Computed values

We ran DFT-LDA on layered hexagonal MgMoN2 (remark: doubtful: it includes the strain energy of another functional's geometry) and found that its formation energy is -1.31 eV per atom.
When a neutral As vacancy (site 2 of 3) in La8As5S3 in R-3m (32-atom cell) is calculated with DFT (r2SCAN), the mean outward shift of the defect site's first shell of neighbours is 0.020 Å and the largest shift of a host atom is 0.047 Å.
We ran hybrid DFT (HSE06) on Te on the S site (TeS) (site 3 of 4) in In5S7 in C2/m, No. 12 (on 1 of 21 sublattice sites) and found that its density of states within about 0.4 eV of the Fermi level is 0.099 states/eV per atom.
When Ta on the Ti site (TaTi) in TiAl7 in C2/m, No. 12 (on 1 of 9 sublattice sites) is calculated with hybrid DFT (HSE06) (remark: doubtful: it includes the strain energy of another functional's geometry), the substitution energy is 0.09 eV.
We ran r2SCAN+SOC on neutral Ga on the Ca site (GaCa) in Ca2PtZn3Ga4 in P-4m2, No. 115 (30-atom supercell, referenced to the pure elements) (remark: doubtful: it includes the strain energy of another functional's geometry) and found that its formation energy is 2.78 eV.
We ran r2SCAN+D3(BJ) on Cd on the Hf site (CdHf) in 1T-HfTe2 in P-3m1, No. 164 (on 1 of 9 sublattice sites) and found that its lattice constant a is 3.986 Å, its lattice constant c is 6.694 Å, its mean distance from the doped site to its 6 nearest neighbours is 2.982 Å and its change in volume per atom is -0.363 %.
When ordered Ba0.5Sr0.5Cl2 in R-3m, No. 166 is calculated with DFT (r2SCAN), the hole mass (harmonic mean over directions) is 1.285 m_e.
When ordered AuBr0.5I0.5 in Cmme, No. 67 is calculated with DFT-LDA, the calculated widest gap near the Fermi level is 1.226 eV and the calculated gap between filled and empty levels is 1.226 eV.
When the Ba4Sr2Ca3 (010) surface in C2/m, No. 12 (7.0-Å-thick slab) is calculated with HISS, the calculated band gap is 0.00 eV.
We ran rMS-RPBEl on a neutral vacancy on the Ga sublattice (VGa) in SrGa2Al6 in P4/mmm, No. 123 (36-atom supercell, referenced to the pure elements) (remark: doubtful: it includes the strain energy of another functional's geometry) and found that its formation energy is 0.72 eV.
When a two-dimensional (2D) nanosheet of 1T-VBr2 (4-layer slab) is calculated with LAK (remark: not the ground state), the largest spin moment on one atom is 2.691 μB.
We ran DFT (r2SCAN) on PtTe in P6_3/mmc, No. 194 and found that its lattice constant a is 4.245 Å, its lattice constant c is 5.612 Å, its density is 12.24 g/cm³, its mean distance to the nearest neighbour is 2.815 Å and its mean distance from Te to its 6 nearest neighbours is 2.824 Å. In experiments on it, a = 4.14, c = 5.46 Å (NiAs type (B8)).
We ran hybrid DFT (HSE06) on the ordered Ta0.2Nb0.8Mo (110) surface in P4/mmm, No. 123 (4.5-Å-thick slab) and found that its work function is 4.44 eV.
We ran DD-RSH-CAM on B on the Ga site (BGa) (site 1 of 3) in Ga2Al2PAs3 in Cm, No. 8 (with 12.5% boron) and found that its calculated widest gap near the Fermi level is 1.948 eV and its calculated gap between filled and empty levels is 1.948 eV.
When a neutral W vacancy in TaW2Mo5 in I4/mmm (32-atom cell, from the pure elements) is calculated with r2SCAN+SOC, the formation energy is 4.05 eV.
We ran OFR2 on Sc2Cu4Ni2Ge in C2/m, No. 12 (remark: doubtful: it includes the strain energy of another functional's geometry) and found that its formation energy is -0.33 eV per atom.
When YbCdSn in P-62m, No. 189 is calculated with DFT (r2SCAN) (remark: doubtful), the density of states within about 0.2 eV of the Fermi level is 0.708 states/eV per atom.
We ran DFT (r2SCAN) on a (100) thin film of Ni2AuZn (about 8 Å thick, orientation given in the ordered crystal's axes, with platinum in place of the outermost gold) and found that its spin polarisation near the Fermi level is -58.21 % and its largest spin moment on one atom is 0.675 μB.
When the Zr5FePt2 (100) surface in Pbam, No. 55 (7.2-Å-thick slab) is calculated with PET-OMat-S (machine-learned potential), the surface energy is 1.27 J/m².
We ran rev-vdW-DF2 on Hf5ZrS2Se10 in P1, No. 1 and found that its hole mass (harmonic mean over directions) is 0.302 m_e and its energy of mixing from Zr3SSe5 and Hf3SSe5 in the P31m structure is 0.245 meV/atom.
When Lu on the Ca site (LuCa) in powellite (CaMoO4) (on 1 of 8 sublattice sites) is calculated with SCAN+rVV10, the net spin moment of the cell is 1.002 μB and the largest spin moment on one atom is 0.347 μB.
When Hf on the Ta site (HfTa) in Ta3Ni in Pm-3n, No. 223 (on 1 of 24 sublattice sites) is calculated with r2SCAN+SOC, the density of states within about 0.4 eV of the Fermi level is 0.914 states/eV per atom.
When the (100) surface of Pd7Cu5 in C2/m (7.2 Å film) is calculated with DFT (PBEsol), the calculated band gap is 0.00 eV.
We ran DFT (r2SCAN) on a neutral Sn vacancy (site 2 of 5) in Sn5Ge4Si in Cm (30-atom cell) and found that its mean outward shift of the defect site's first shell of neighbours is -0.428 Å and its largest shift of a host atom is 0.548 Å.
We ran PET-MAD-S 1.6+D3(BJ) (machine-learned potential) on AgBSe2 in P-1 and found that its shear modulus (Hill average) is 9.21 GPa, its Young's modulus (Hill average) is 23.34 GPa and its Poisson's ratio (Hill average) is 0.268.
When the Ca2Pd2Au3 (001) surface in C2/m, No. 12 (12.8-Å-thick slab) is calculated with DFT (r2SCAN), the surface energy is 1.14 J/m².
We ran WC on the Zr2RuPd (110) surface in P4/mmm, No. 123 (6.8-Å-thick slab) (remark: doubtful: it includes the strain energy of another functional's geometry) and found that its surface energy is 1.72 J/m².
When the PtCu3 (0001) surface in P6_3/mmc, No. 194 (8.4-Å-thick slab) is calculated with DFT (PBEsol), the work function is 5.16 eV.
We ran DFT (r2SCAN) on MgNiO3 in R-3 (remark: doubtful) and found that its hole mass (harmonic mean over directions) is 5.284 m_e.
We ran DFT (r2SCAN) on B4Te3SeS4 in P1, No. 1 and found that its mean electronic relative permittivity is 5.201 and its long-wavelength refractive index (mean over directions) is 2.281.
We ran hybrid DFT (HSE06) on TaNb5Ru6 in Immm (remark: doubtful: it includes the strain energy of another functional's geometry) and found that its formation energy is -0.45 eV per atom.
We ran DFT (r2SCAN) on neutral Zn on the Mg site (ZnMg) (next to 1 Ir, 3 Mg and 12 Zn) in Mg3IrZn8 in P3m1, No. 156 (36-atom supercell, referenced to the pure elements) and found that its formation energy is 0.77 eV.